First-principles data

Crystal & Space group & Theory & Result \\
\hline
La2ScIn & I4/mmm & DFT (r2SCAN) & field gradient Vzz (La) -12.8 ×10²¹ V/m²; field gradient's asymmetry (La) 0.00; quadrupole coupling size (La) 63.9 MHz; highest NQR line (La) 13.7 MHz; field gradient Vzz (Sc) -0.91 ×10²¹ V/m²; field gradient's asymmetry (Sc) 0.00 \\
La₂Ti₂O₅S₂ & I4/mmm & DFT (r2SCAN) & field gradient Vzz (La) 5.72 ×10²¹ V/m²; field gradient's asymmetry (La) 0.00; quadrupole coupling size (La) 28.5 MHz; highest NQR line (La) 6.11 MHz; field gradient Vzz (Ti) 1.95 ×10²¹ V/m²; field gradient's asymmetry (Ti) 0.00 \\
FePt₄CuGa₂ & P4/mmm & DFT (r2SCAN) & field gradient Vzz (Fe) 0.55 ×10²¹ V/m²; field gradient's asymmetry (Fe) 0.00; field gradient Vzz (Cu) 1.11 ×10²¹ V/m²; field gradient's asymmetry (Cu) 0.00; quadrupole coupling size (Cu) 5.88 MHz; highest NQR line (Cu) 2.94 MHz \\
pyrochlore-type PbTcO₃ & - & DFT (r2SCAN) & field gradient Vzz (Pb) -25.6 ×10²¹ V/m²; field gradient's asymmetry (Pb) 0.00; field gradient Vzz (Tc) -1.26 ×10²¹ V/m²; field gradient's asymmetry (Tc) 0.00; quadrupole coupling size (Tc) 3.94 MHz; highest NQR line (Tc) 0.656 MHz \\
Ca₅MgCl₁₂ & C2/m & r2SCAN+rVV10 & field gradient Vzz (Mg) 0.39 ×10²¹ V/m²; field gradient's asymmetry (Mg) 0.01; quadrupole coupling size (Mg) 1.89 MHz; highest NQR line (Mg) 0.568 MHz \\
Sr2Sc2Sn2O & I4/mmm & DFT (r2SCAN) & field gradient Vzz (Sr) 2.32 ×10²¹ V/m²; field gradient's asymmetry (Sr) 0.00; quadrupole coupling size (Sr) 17.1 MHz; highest NQR line (Sr) 2.85 MHz; field gradient Vzz (Sc) -0.95 ×10²¹ V/m²; field gradient's asymmetry (Sc) 0.79 \\
AgCuF₆ & R3̄ & DFT (r2SCAN) & field gradient Vzz (F) 21.3 ×10²¹ V/m²; field gradient's asymmetry (F) 0.32 \\
Sm₃NiSi₂ & Pnma & DFT (r2SCAN) & field gradient Vzz (Ni) 7.91 ×10²¹ V/m²; field gradient's asymmetry (Ni) 0.46; quadrupole coupling size (Ni) 31.0 MHz; highest NQR line (Ni) 16.0 MHz \\
Cs₂LiNiCl₆ & P3̄m1 & r2SCAN+U+rVV10 & field gradient Vzz (Cl) 16.8 ×10²¹ V/m²; field gradient's asymmetry (Cl) 0.13; quadrupole coupling size (Cl) 33.2 MHz; highest NQR line (Cl) 16.7 MHz \\
PaTiI6 & P-31m & r2SCAN+U+rVV10 & field gradient Vzz (Ti) 4.66 ×10²¹ V/m²; field gradient's asymmetry (Ti) 0.77; quadrupole coupling size (Ti) 27.9 MHz; highest NQR line (Ti) 5.59 MHz; field gradient Vzz (I) -18.9 ×10²¹ V/m²; field gradient's asymmetry (I) 0.69 \\
KLi₆BiO₆ & R3̄m & DFT (r2SCAN) & field gradient Vzz (K) -0.85 ×10²¹ V/m²; field gradient's asymmetry (K) 0.00; quadrupole coupling size (K) 1.24 MHz; highest NQR line (K) 0.618 MHz; field gradient Vzz (Li) 0.191 ×10²¹ V/m²; field gradient's asymmetry (Li) 0.19 \\
Na₂Pt(OH)₆ & P3̄ & r2SCAN+rVV10 & field gradient Vzz (Na) 0.76 ×10²¹ V/m²; field gradient's asymmetry (Na) 0.00; quadrupole coupling size (Na) 1.91 MHz; highest NQR line (Na) 0.956 MHz; field gradient Vzz (O) -12.9 ×10²¹ V/m²; field gradient's asymmetry (O) 0.74 \\
Ti₅RhIr₄ & P4/mmm & DFT (r2SCAN) & field gradient Vzz (Rh) 6.26 ×10²¹ V/m²; field gradient's asymmetry (Rh) 0.00 \\
SrPt₂SnSb & P2₁/m & DFT (r2SCAN) & field gradient Vzz (Sb) -18.2 ×10²¹ V/m²; field gradient's asymmetry (Sb) 0.41; quadrupole coupling size (Sb) 239 MHz; highest NQR line (Sb) 69.6 MHz \\
Ca₂YHfSb₄ & P2/m & r2SCAN+rVV10 & field gradient Vzz (Y) -1.16 ×10²¹ V/m²; field gradient's asymmetry (Y) 0.81; field gradient Vzz (Hf) -3.91 ×10²¹ V/m²; field gradient's asymmetry (Hf) 0.68; quadrupole coupling size (Hf) 319 MHz; highest NQR line (Hf) 65.0 MHz \\
Mn₂Ti₃Sn(PO₄)₆ & R3 & r2SCAN+U & field gradient Vzz (Sn) 0.73 ×10²¹ V/m²; field gradient's asymmetry (Sn) 0.00 \\
La₄Ag₃Si & P4/mmm & DFT (r2SCAN) & field gradient Vzz (Si) 1.49 ×10²¹ V/m²; field gradient's asymmetry (Si) 0.00 \\
HgAs₂O₆ & P3̄1m & DFT (r2SCAN) & field gradient Vzz (As) 1.85 ×10²¹ V/m²; field gradient's asymmetry (As) 0.00; quadrupole coupling size (As) 13.9 MHz; highest NQR line (As) 6.94 MHz; field gradient Vzz (O) -12.8 ×10²¹ V/m²; field gradient's asymmetry (O) 0.53 \\
KZrPS₅ & C2/m & r2SCAN+rVV10 & field gradient Vzz (K) -1.80 ×10²¹ V/m²; field gradient's asymmetry (K) 0.11; quadrupole coupling size (K) 2.62 MHz; highest NQR line (K) 1.31 MHz; field gradient Vzz (Zr) 3.85 ×10²¹ V/m²; field gradient's asymmetry (Zr) 0.77 \\
BaTiS3 & Cc & DFT (r2SCAN) & field gradient Vzz (Ba) 4.73 ×10²¹ V/m²; field gradient's asymmetry (Ba) 0.18; quadrupole coupling size (Ba) 27.0 MHz; highest NQR line (Ba) 13.6 MHz; field gradient Vzz (Ti) 2.70 ×10²¹ V/m²; field gradient's asymmetry (Ti) 0.83 \\
Ca2MgAu3Ga4 & P-4m2 & DFT (r2SCAN) & field gradient Vzz (Ca) 1.80 ×10²¹ V/m²; field gradient's asymmetry (Ca) 0.27; quadrupole coupling size (Ca) 1.77 MHz; highest NQR line (Ca) 0.377 MHz; field gradient Vzz (Mg) -0.55 ×10²¹ V/m²; field gradient's asymmetry (Mg) 0.00 \\
NiPd3Zn12 & P4/mmm & DFT (r2SCAN) & field gradient Vzz (Ni) 0.27 ×10²¹ V/m²; field gradient's asymmetry (Ni) 0.00; quadrupole coupling size (Ni) 1.04 MHz; highest NQR line (Ni) 0.520 MHz \\
Ca₃La₂Sb₃O₁₄ & C2/m & DFT (r2SCAN) & field gradient Vzz (La) 12.6 ×10²¹ V/m²; field gradient's asymmetry (La) 0.98; quadrupole coupling size (La) 62.9 MHz; highest NQR line (La) 12.1 MHz \\
KLiCu₂Se₂ & P3̄m1 & DFT (r2SCAN) & field gradient Vzz (Se) -9.08 ×10²¹ V/m²; field gradient's asymmetry (Se) 0.00 \\
YTi₂Pt₉ & P4/mmm & DFT (r2SCAN) & field gradient Vzz (Y) 1.21 ×10²¹ V/m²; field gradient's asymmetry (Y) 0.00; field gradient Vzz (Ti) -0.56 ×10²¹ V/m²; field gradient's asymmetry (Ti) 0.00; quadrupole coupling size (Ti) 3.33 MHz; highest NQR line (Ti) 0.714 MHz \\
EuRuGe & P4/nmm & DFT (r2SCAN) & field gradient Vzz (Eu) -4.97 ×10²¹ V/m²; field gradient's asymmetry (Eu) 0.00; quadrupole coupling size (Eu) 108 MHz; highest NQR line (Eu) 32.5 MHz; field gradient Vzz (Ru) 7.18 ×10²¹ V/m²; field gradient's asymmetry (Ru) 0.00 \\
La₂CuScTe₅ & Cmc2₁ & r2SCAN+rVV10 & field gradient Vzz (Cu) 2.71 ×10²¹ V/m²; field gradient's asymmetry (Cu) 0.05; quadrupole coupling size (Cu) 14.4 MHz; highest NQR line (Cu) 7.20 MHz; field gradient Vzz (Sc) -1.52 ×10²¹ V/m²; field gradient's asymmetry (Sc) 0.32 \\
Ti₂Ni₂Ga & P4/mbm & DFT (r2SCAN) & field gradient Vzz (Ti) 3.48 ×10²¹ V/m²; field gradient's asymmetry (Ti) 0.62; quadrupole coupling size (Ti) 20.8 MHz; highest NQR line (Ti) 4.27 MHz; field gradient Vzz (Ni) 4.57 ×10²¹ V/m²; field gradient's asymmetry (Ni) 0.38 \\
Y₂CoO₅ & Pnma & r2SCAN+U & field gradient Vzz (Co) 11.6 ×10²¹ V/m²; field gradient's asymmetry (Co) 0.71; quadrupole coupling size (Co) 117 MHz; highest NQR line (Co) 23.8 MHz \\
WIrB₄ & P6̄m2 & DFT (r2SCAN) & field gradient Vzz (W) -29.7 ×10²¹ V/m²; field gradient's asymmetry (W) 0.00 \\
Sc₃Rh₂PdSn₃ & P6̄2m & DFT (r2SCAN) & field gradient Vzz (Pd) 8.13 ×10²¹ V/m²; field gradient's asymmetry (Pd) 0.00; quadrupole coupling size (Pd) 130 MHz; highest NQR line (Pd) 38.9 MHz; field gradient Vzz (Sn) 14.7 ×10²¹ V/m²; field gradient's asymmetry (Sn) 0.91 \\
CoPt5As & P4/mmm & DFT (r2SCAN) & field gradient Vzz (Co) 0.87 ×10²¹ V/m²; field gradient's asymmetry (Co) 0.07; quadrupole coupling size (Co) 8.79 MHz; highest NQR line (Co) 1.88 MHz; field gradient Vzz (As) 2.98 ×10²¹ V/m²; field gradient's asymmetry (As) 0.03 \\